Calculated properties

a free-standing (100) film of 8 cation layers cut from tetragonal (P42/nmc) Hf0.5Zr0.5O2, indexed on a 3.6 × 3.6 × 5.2 Å cell, Hf and Zr in alternate planes, with 5 H2O taken up on each face per 37 Å² cell
functional: r2SCAN+rVV10
remark: not checked against measurements; some molecules are loosely bound and turn easily; sensitive to the arrangement of H
interlayer separation Δz between cation planes 7 and 8 (plane 1 on the higher-vacuum-level side): 1.486 Å

polar o-phase (Pca21) HfO$_{2}$ (101) film with 8 layers of metal ions and vacuum on both sides, polarization along c, per 36 Å² cell: 1 H$_{2}$O on each side, 1 H⁺ removed from the positive side and added to the negative side
functional: r2SCAN+rVV10
remark: not checked against measurements
cation interlayer distance d_7,8, counted from the positive polar face: 1.730 Å

free-standing ZrO$_{2}$ slab (parent phase: antipolar orthorhombic Pbca, orientation: (011), cation layers: 8), 3 adsorbed H$_{2}$O per face per 74 Å² surface unit cell, indices based on a 10.1 × 5.3 × 5.1 Å unit cell
functional: r2SCAN+rVV10
remark: not checked against measurements; sensitive to the arrangement of H
interlayer separation Δz between cation planes 7 and 8 (plane 1 on the higher-vacuum-level side): 1.754 Å